First-principles data

We ran GFN1-xTB (tight binding) on zinc-blende SiGe (-0.5% (001) biaxial strain) and found that its E_strain is 0.419 meV atom⁻¹ and its average in-plane stress (tensile positive) is -0.582 GPa.
When hexagonal LaBr3 in P63/m (+1.2% biaxial strain in the (0001) plane) is calculated with CHGNet 0.3.0 (machine-learned potential), the E_strain is 0.445 meV atom⁻¹ and the average in-plane stress (tensile positive) is 0.176 GPa.
When tetragonal Cu₂Ca₃O₄Cl₂ in #139 (uniaxially strained by +1.2% along [001]) is calculated with PET-OMat-S (machine-learned potential), the E_strain is 0.131 meV atom⁻¹ and the tension-positive uniaxial stress is 0.311 GPa.
We ran MACE-MPA-0 (machine-learned potential) on rhombohedral Fe₃CrCo₂O₈ in #166 ((0001)-plane biaxial strain: +1.5%, cell clamped out of plane) and found that its E_strain is 5.822 meV atom⁻¹ and its average in-plane stress (tensile positive) is 5.516 GPa.
We ran PBE on cubic AgBa₂Sb in #225 (-0.5% (110) biaxial strain) and found that its E_strain is 0.383 meV atom⁻¹ and its average in-plane stress (tensile positive) is -0.293 GPa.
We ran PBE on tetragonal Pt₂PbS₂Te in #115 (-0.8% (100) biaxial strain) and found that its E_strain is 1.266 meV atom⁻¹ and its average in-plane stress (tensile positive) is -0.988 GPa.
When LiBiCr4O8 in I-4m2 (+2.4% uniaxial strain along [100]) is calculated with SevenNet-l3i5 (machine-learned potential) (remark: doubtful), the E_strain is 1.849 meV atom⁻¹ and the tension-positive uniaxial stress is 2.075 GPa.
We ran MACE-MPA-0 (machine-learned potential) on CaPt2Al9 in P6/mmm (+2% biaxial strain in the (0001) plane) and found that its E_strain is 5.326 meV atom⁻¹ and its average in-plane stress (tensile positive) is 1.955 GPa.
We ran GFN1-xTB (tight binding) on rhombohedral GeSi₂N₄ in #160 (+3.6% (112̄0) biaxial strain) and found that its E_strain is 34.40 meV atom⁻¹ and its average in-plane stress (tensile positive) is 15.18 GPa.
When Li16Nb2N8O in R-3 (+1.6% biaxial strain in the (0001) plane) is calculated with PBE, the E_strain is 2.114 meV atom⁻¹ and the average in-plane stress (tensile positive) is 2.393 GPa.
We ran PBE+D4 on rock-salt LaAs in Fm-3m (-1.5% biaxial strain in the (110) plane) and found that its E_strain is 5.889 meV atom⁻¹ and its average in-plane stress (tensile positive) is -2.198 GPa.
We ran PBEsol on Cu2ZnGeTe4 in I-42m (+1% biaxial strain in the (001) plane) and found that its E_strain is 1.046 meV atom⁻¹ and its average in-plane stress (tensile positive) is 0.656 GPa.